* indium zinc oxide (amorphous, 2 In per 1 Zn), O atom (of a hydroxyl; neighbours Zn at 1.98 Å (which has 4 O), Zn at 2.22 Å (5 O), In at 2.28 Å (6 O); H at 0.990 Å; 0.99 Å from the defect) at interstitial H (charge -1; as a hydroxyl; nearest metals Zn at 2.1 Å, Zn at 2.4 Å, In at 2.7 Å, In at 2.8 Å and In at 2.9 Å): HSE06 ΔSCF on r²SCAN geometries (remark: a learned potential made the glass; it may ionize in a larger cell; metals trap two of the electrons, and in HSE06 such forms are almost never as stable as charge +1; without the cell's charged background, about 0.2 eV higher per unit of positive charge) O 1s BE shift vs. mean O BE of the defect-free film 1.03 eV
* W(110) with an adatom, reaction W(CO)3* + CO(g) → W(CO)4* at the added W atom (originally bonded to 4 W), 1.77 nm² cell: rev-vdW-DF2//r²SCAN+rVV10 (remark: not checked against measurements; a state may be metastable) reaction energy of the ligand uptake step -1.66 eV
* gaseous BMeCl, name: chloro(methyl)boron: binary-encounter-Bethe (BEB) theory on G0W0 levels//ωB97X-D3(BJ) (remark: not checked against measurements) Maxwellian electron-impact ionization rate coefficient at Te = 2 eV 2.8e-16 m³/s, Maxwellian electron-impact ionization rate coefficient at Te = 3 eV 2e-15 m³/s, Maxwellian electron-impact ionization rate coefficient at Te = 5 eV 1.2e-14 m³/s, Maxwellian electron-impact ionization rate coefficient at Te = 10 eV 6.1e-14 m³/s
* (-111)-oriented monoclinic ZrO2 after surface hydroxylation (4.5 × 10¹⁴ OH/cm² in bridging sites), C atom (bonded to 3 H and C; one of 3 alike) of intact adsorbed tBuCOOH, surface coverage 0.75 nm⁻²: r²SCAN ΔSCF on r²SCAN+rVV10 geometries (remark: its lab check passed, but had no case like this; at best metastable, as a reacted form is lower) C 1s core ionization energy (relative to the vacuum level of the surface with no adsorbate, calibrated using one experimental peak) 290.16 eV
* theta-Al2O3 (C2/m), Mg on Al's site next to interstitial H, charge +1, spin 1/2, on the Al site with 6 O at a mean 1.93 Å, about C1 symmetry, nucleus: O with 2 Al at 1.73 Å and 1 Mg at 1.94 Å, 2.82 Å from the atom with the most spin: DD-PBE0 on HSE06 geometries (remark: HSE06, which gave the structure, may spread the hole too far) ¹⁷O Fermi contact term -5.03 MHz, ¹⁷O anisotropic hfi parameter (A∥ − a)/2 -4.18 MHz, e²qQ/h for ¹⁷O 3.33 MHz, Voronoi spin population of the atom 0.021 electrons
* inward diffusion of N at the Al-terminated gamma-TiAl(110) surface, indices of the four-atom cell, 1.5 N atoms/nm², from its most stable site on the surface to that up to 2.15 Å deep: RPBE + harmonic transition-state theory on rescaled rev-vdW-DF2 geometries and vibrations (remark: not checked against measurements) log10 of the rate coefficient in 1/s at 200 °C -4.3, log10 of the rate coefficient in 1/s at 300 °C -1.3, log10 of the rate coefficient in 1/s at 400 °C 0.8
* surface step Ir(COD)* → Ir(cyclo[CCH2CH2CHCHCH2CH2CH])* + H* on Ir(100), cod: 1,5-cyclooctadiene: r²SCAN+rVV10//rev-vdW-DF2 (remark: the same calculation in rev-vdW-DF2 missed its lab check) reaction barrier measured from the adsorbed reactant 0.46 eV
* aqueous conversion of [Ce(H2NSO3)(H2O)8]²⁺ (tricapped trigonal prismatic, doublet, ligand bound by 1 sulfuryl O) to [Ce(H2NSO3)(H2O)7]²⁺ (dodecahedral, doublet, ligand bound by 1 sulfuryl O), balanced by liquid water; ligand, in any protonation state: sulfamate: ωB97M-V/SMD//B3LYP-D4 with no outer waters (remark: not checked against measurements) change in standard Gibbs free energy at 25 °C 1.1 kJ mol⁻¹
* aqueous conversion of [ReO3(C2H4O2)(OH)] (distorted trigonal bipyramidal, singlet, ligand bound by 1 carboxyl O, protonated at carboxyl O) to [ReO3(C2H3O2)(H2O)] (octahedral, singlet, ligand bound by 2 carboxyl O), balanced by liquid water; ligand, in any protonation state: acetate: r²SCAN-D4/SMD//B3LYP-D4 with no outer waters (remark: not checked against measurements) change in standard Gibbs free energy at 25 °C -3.0 kJ mol⁻¹
* (Zn, Ti) co-doped layered hexagonal GaN with 16.7% Zn and 16.7% Ti on the cation sites, layers held flat, wz (0001) in-plane lattice, ε∥ = +2%, 1 SQS, Ga32Zn8Ti8N48: LDA (remark: not checked against measurements) lattice constant a 3.244 Å, c-axis length 4.715 Å
* A-type La2O3, Hf–Hf complex (Hf_La–Hf_La), charge 0, on the O site with 4 La at 2.37 to 2.45 Å, atom: O with 2 Hf at 2.10 to 2.13 Å and 2 La at 2.48 to 2.49 Å, 2.1 Å from the defect: r²SCAN ΔSCF (remark: such values missed their lab check) ΔEB(O 1s) relative to the same site in the perfect lattice 0.40 eV, O 1s core-level shift with respect to the site-averaged pristine bulk value 0.54 eV, O 1s initial-state CLS vs. the equivalent site in defect-free bulk 0.34 eV, screening contribution to the O 1s binding-energy shift with respect to the corresponding site in the pristine crystal 0.06 eV
* cubic Y2O3, Ca–Ge complex (Ca_Y–Ge_Y), charge +1, spin 1/2, on the Y site with 6 O at a mean 2.28 Å and the Y site with 6 O at a mean 2.28 Å, about C1 symmetry, nucleus: O with 2 Y at 2.23 to 2.29 Å and 1 Ca at 2.38 Å, with the most spin: r²SCAN on HSE06 geometries e²qQ/h for ¹⁷O -14.0 MHz, Voronoi spin population of the atom 0.785 electrons
* SiO2 (amorphous, 4.1 surface F per nm²), N atom (bonded to 2 C and Hf; one of 3 alike) of intact adsorbed Hf(NEt2)4, surface coverage 0.69 nm⁻²: r²SCAN+rVV10 (remark: one small patch, and a learned potential made the glass; the surface is metastable, as it has a lower form) N-C bond distance 1.46 Å, N-Hf bond distance 2.02 Å, height z (z = 0 at the top heavy atom of the adsorbate-free surface) 1.4 Å
* Si3H8* on Ni/Si-terminated NiSi(111) bearing 1.9 pre-adsorbed N,N′-dimethylacetamidinate (Me-amd) ligands per nm², 1.54 nm² cell, Me-amd: N,N'-dimethylacetamidinate: optB88-vdW//rev-vdW-DF2 (remark: the same calculation in rev-vdW-DF2 missed its lab check on clean surfaces; the layer rearranges into a higher form than its reference, and a lower one may exist; an adsorbed state may be short-lived; it may split as it lands; the search may have missed a lower arrangement of the layer; the clean surface's cell may differ in width) change in adsorbate binding energy from the clean surface (positive = weakened, negative = strengthened) -0.01 eV
* amorphous indium gallium zinc oxide with an atomic ratio of In:Ga:Zn = 2:1:3, O atom (bonded to 1 In and 2 Zn; 3.88 Å from the defect) at an O vacancy (charge 0; the missing O was bonded to 2 In and 1 Zn; nearest metals In at 2.0 Å, Zn at 2.3 Å, In at 2.6 Å, Zn at 2.6 Å and In at 3.0 Å): r2SCAN (remark: such values missed their lab check; a learned potential made the glass; it may ionize in a larger cell; the sign means little, as η is near 1) ¹⁷O C_Q -2.31 MHz, electric field gradient asymmetry parameter 0.91
* 4H-SiC, B–Cl complex (B_Si–Cl_C), 4H polytype, charge -1, spin 1/2, on the hexagonal site of C and the quasi-cubic site of Si, about C1 symmetry, nucleus: C with 4 Si at 1.88 to 1.89 Å, 4.42 Å from the atom with the most spin: r²SCAN on HSE06 geometries Voronoi spin population of the atom 0.016 electrons
* MeOH adsorbed on graphite(0001), undissociated, 0.77 molecules/nm²: r²SCAN+rVV10 slab deformation energy 0.00 eV, ΔE_def of the adsorbate 0.00 eV, interaction energy between the deformed adsorbate and the deformed surface -0.24 eV, adsorption energy contribution from nonlocal vdW correlation -0.15 eV, ΔZPE of adsorption 0.02 eV, highest harmonic wavenumber of the adsorbate 3803 cm⁻¹
* Na-segregated Mo(001)/TiN(001) coincidence interface, 1 solute per 0.79 nm², 8:9 surface unit cell match, twist angle 45°, TiN strain -0.7% and -0.7%: r2SCAN (remark: not checked against measurements; an idealized interface, with no sites tried inside the TiN) free-surface segregation energy of a solute from a substitutional site in bulk Mo to the TiN fracture surface (negative if bound) -2.73 eV
* clean GaN(10-10), C atom (in C5HF6O2; bonded to H and 2 C) of reacted hexafluoroacetylacetone (enol) (split into C5HF6O2 (on Ga and N) and H (on N)), surface coverage 1.01 nm⁻²: PBEsol ΔSCF on r²SCAN+rVV10 geometries (remark: its lab check passed, but had no case like this; other products may be lower) C 1s core ionization energy (relative to the vacuum level of the surface with no adsorbate, calibrated using one experimental peak) 289.48 eV
* O adsorbed on clean Ag(100), coverage 12.0 nm⁻², removal of one surface atom as AgO(g), 1.33 nm² supercell: RPBE//r²SCAN+rVV10 (remark: not checked against measurements; a rebuilt layer, which a real surface needn't reach; an upper bound) E_removal (easiest site found, any ligands from the surface) 2.73 eV
* step CH3CH2OH* → CH2CH2OH* + H* on DMBD-precovered Ru(0001) (1.3 DMBD/nm²), 1.59 nm² cell, dmbd: 2,3-dimethylbutadiene: harmonic transition-state theory on rev-vdW-DF2 (remark: this method missed its lab check on clean surfaces' barriers) log10 of the forward rate coefficient in s⁻¹ at 200 °C 6.4, log10 of the forward rate coefficient in s⁻¹ at 300 °C 7.4, log10 of the forward rate coefficient in s⁻¹ at 400 °C 8.1, log10 kb (s⁻¹ per site, unit coverages) at 300 °C 6.3
* non-crystalline InGaZnO4 formed by cooling at 3 kelvin per picosecond, Zn atom (bonded to 5 O at 1.91 to 2.43 Å), non-defective cell, melt-quench realization 6: r2SCAN (remark: such values missed their lab check; a learned potential made the glass) ⁶⁷Zn quadrupole coupling constant (C_Q) -33.0 MHz, electric field gradient asymmetry parameter 0.60
* TaN(111) surface (Fm-3m), 17.8 Å slab, cut between atomic planes 1.27 Å apart, with Ta outermost on one side and N on the other, reconstructed in a cell of 3.11 × 5.38 Å, on the side cut with N outermost, for the outermost N atom: r2SCAN (remark: in r2SCAN the structure is unstable, or nearly so, even before it's strained; may depend on the slab's thickness; the slab may have begun to change phase, so it may depend on the thickness; the clean faces are a reconstruction, which may need heat to form; the slab has begun to turn into another phase) q_Bader -1.48 e, shortest nitrogen-tantalum distance 1.943 Å
* missing nitrogen atom near the interface of Al0.5Ga0.5N coherently grown on GaN(0001), 6.0 Å into Al0.5Ga0.5N from interface 1, Ga-face GaN (0001) / Al0.5Ga0.5N, mixed 2 Al, 2 Ga coordination: TASK (remark: one site in one model; the same calculation in HSE06 missed its lab check) defect effective U parameter centered on charge state +2 -0.29 eV, defect effective U parameter centered on charge state +1 2.90 eV, defect effective U parameter centered on charge state 0 0.35 eV
* Si(110):H (one H per top Si atom) after 9.6 nm⁻² of the H is displaced by I, 1.25 nm² supercell: r²SCAN+rVV10 (remark: a rebuilt layer, which a real surface needn't reach; this method missed its lab check on level shifts) vacuum potential energy step change from the unmodified surface, relative to the deep-slab potential 0.62 eV
* zinc-blende ZnS (F-43m), N on S's site, net spin 1 μB at charge 0 and 0 μB at charge -1: r2SCAN (remark: one charge would lose its carrier to a band; this method missed its lab check) ε(0/−) − Ev -0.16 eV, Ec − ε(0/−) 2.87 eV
* bixbyite In2O3 (Ia-3), Zr on In's site next to interstitial O, charge 0, spin 1/2, on the In site with 6 O at a mean 2.19 Å, about C1 symmetry, nucleus: O with 1 Zr at 2.08 Å, 1 O at 2.09 Å and 2 In at 2.09 to 2.19 Å, 2.09 Å from the atom with the most spin: DD-PBE0 on HSE06 geometries (remark: this charge is never the stable one) ¹⁷O Fermi contact term -75.8 MHz, ¹⁷O anisotropic hfi parameter (A∥ − a)/2 -65.2 MHz, e²qQ/h for ¹⁷O -3.91 MHz, Voronoi spin population of the atom 0.394 electrons
* shorted FeCAP made of (001)-oriented Pca21 Hf0.5Zr0.5O2 and (100)-oriented, oxygen-terminated RuO2 electrodes, 8 cation planes thick, ordered alloy, rutile RuO2 strained to fit the film, abrupt single-domain model, polarization counted from cubic fluorite, with 1 O removed for each outermost cation at its top interface, polarized away from the top interface: LDA on r²SCAN+rVV10 geometries (remark: not checked against measurements; an electrode reconstructed; an energy is sensitive to spin; the reference film became distorted at an interface; includes any change in the interface's reconstruction) uncorrected energy cost of removing oxygen from the stoichiometric interface, with O2 at 0 K as reference 3.20 eV per O removed
* hydroxylated monoclinic HfO2 (-111) facet with 2.3 terminal OH and 2.3 μ-OH groups per nm², C atom (in C4H12N2Sb; bonded to 3 H and N; 1.1 Å above the adsorbate-free surface's top heavy atom; one of 3 alike) of the adsorbed product of the step O-H* + Sb(NMe2)3 → O-Sb(NMe2)2* + HNMe2, surface coverage 0.76 nm⁻²: HSE06 ΔSCF on r²SCAN+rVV10 geometries (remark: its lab check passed, but had no case like this; the product may have lower forms; less sure, as electrons probably drifted into a level that the hole pulls down) C 1s core ionization energy (relative to the vacuum level of the surface with no adsorbate, calibrated using one experimental peak) 290.84 eV
* the transition state of the gas-phase oxidative addition Rh(hfac)(CO) + HCl → RhH(hfac)Cl(CO), singlet path, step 1 of 2; hfac: hexafluoroacetylacetonate: ωB97X-D3(BJ) magnitude of the imaginary vibrational frequency 355 cm⁻¹, overall charge on the first reactant's atoms by Hirshfeld (stockholder) partitioning -0.11 e
* ZrO2:Nd (Pca2₁, 6.25% cation-site substitution, 1.56% of O sites vacant for charge balance), (001) film, εxx = εyy = 0%, single SQS cell (Zr30Nd2O63): r2SCAN (remark: not checked against measurements) lattice constant a 5.311 Å, cell length b 5.096 Å, c-axis length 5.137 Å
* reaction AlH3(N(CH3)3)* → AlH2(N(CH3)3)* + H* on Rh(111) precovered with 1.9 acac per nm², 1.57 nm² cell, acac: acetylacetonate: harmonic transition-state theory on r²SCAN+rVV10//rev-vdW-DF2 (remark: the same calculation in rev-vdW-DF2 missed its lab check on clean surfaces' barriers; the slab's lower magnetic state isn't used; may be too fast, as any rise to the separated fragments isn't counted) log₁₀ of the reaction probability per gas-surface collision at 300 °C, without blocking by the layer 0.0